First-principles data

Crystal & Symmetry & System & measured & Functional & Remark & Net moment [μB per atom] \\
\hline
gadolinium(III) oxide (0001) & R$\bar{3}$c, No. 167 & 7.5 Å film & - & DFT (PBEsol) & - & 2.80 \\
cobalt dichloride & P$\bar{3}$m1, No. 164 & 2D form, 1 layer & - & DFT-LDA & - & 1.00 \\
L10 PdNi (110) & - & 3.8 Å film & - & DFT (r2SCAN) & - & 0.62 \\
TiRu2GeO8 & Immm & - & - & DFT-LDA & - & 0.12 \\
CoNiB (110) & Fmmm, No. 69 & 7.1 Å film & - & DFT (PBEsol) & - & 0.32 \\
orthorhombic MnP & Pnma & - & saturation moment per atom 0.6 μB & DFT (PBE) & - & 0.70 \\
VPt3Se8 & P-3m1 & - & - & DFT-LDA & - & 0.13 \\
NiPt (11$\bar{2}$0) & R$\bar{3}$m, No. 166 & 5.4 Å film & - & DFT (PBEsol) & - & 0.58 \\
fcc cobalt (111) & - & 6.1 Å film & - & RPBE & doubtful & 1.75 \\
MoCoSi & F-43m & - & - & AM05 & - & 0.20 \\
RhCo & R$\bar{3}$m, No. 166 & - & - & DFT (PBE) & - & 1.06 \\
GdY$_2$Fe$_9$ & R3m, No. 160 & - & - & DFT (r2SCAN) & - & 2.24 \\